| compound | method | remark | result |
|---|---|---|---|
| arsenene on Sb2Te3 | r2SCAN+rVV10 | - | binding energy per unit area 14.45 meV/Å²; interlayer spacing 3.482 Å; interlayer dipole step 0.064 eV |
| Fm-3m Na2S(111) on Fm-3m PbPo(111) | r2SCAN+rVV10 | - | work of separation 0.39 J/m2; d_min (film–substrate) 3.22 Å; dipole potential step across the interface -1.01 eV |
| Fm-3m Ar(100) on R-3c Ga2O3(01-12) | r2SCAN+rVV10 with HSE06 band edges | - | VBM of Ar relative to Ga2O3 -3.09 eV; CBM of Ar relative to Ga2O3 2.68 eV |
| a-La0.7Ta0.3O1.8 on a germanium substrate | dielectric-dependent PBE0 | a learned potential made the glass; this method failed its lab check | calculated gate dielectric bandgap 5.670 eV |
| a-Hf0.6Ti0.4O1.45N0.36 on a gallium nitride substrate | dielectric-dependent PBE0 | a learned potential made the glass | calculated gate dielectric bandgap 4.028 eV |
| tantalum phosphide (101) [I4_1md]/indium arsenide (110) [F-43m] interface | r2SCAN+rVV10 | this method failed a lab check: work of separation | work of separation 1.79 J/m2 |
| I41/a NbO2(100) on Pnma SrZnO2(001) | r2SCAN+rVV10 with HSE06 band edges | - | VBM of NbO2 relative to SrZnO2 1.97 eV; CBM of NbO2 relative to SrZnO2 -0.37 eV |
| cadmium sulfide (100) [F-43m] on a lanthanum nitride (100) [Fm-3m] substrate | r2SCAN+rVV10 with HSE06 band edges | - | VBM of CdS relative to LaN -1.26 eV; CBM of CdS relative to LaN 0.20 eV |
| Ta4N5 (100) [I4/m]/zinc pyrovanadate (111) [C2/m] interface | r2SCAN+rVV10 | this method failed a lab check: work of separation | work of separation 2.61 J/m2 |
| Cu(001) on YOF(0001) (rhombohedral oxyfluoride structure) | r2SCAN+rVV10 with HSE06 band edges | - | Schottky barrier to the conduction band 3.07 eV |
| zirconium diselenide (0001) [P-3m1] on a cadmium diphosphide (010) [Pna2_1] substrate | r2SCAN+rVV10 with HSE06 band edges | - | VBM of ZrSe2 relative to CdP2 -0.43 eV; CBM of ZrSe2 relative to CdP2 -1.70 eV |
| In0.1875Ga0.8125P/Al0.4375Ga0.5625As0.1875P0.8125 heterojunction on Al0.125Ga0.875P(001) | HSE06 + spin-orbit coupling | - | CBM of Al0.4375Ga0.5625As0.1875P0.8125 relative to In0.1875Ga0.8125P -0.209 eV; VBM of In0.1875Ga0.8125P relative to Al0.4375Ga0.5625As0.1875P0.8125 0.177 eV; calculated bandgap of In0.1875Ga0.8125P 2.082 eV; calculated bandgap of Al0.4375Ga0.5625As0.1875P0.8125 2.050 eV |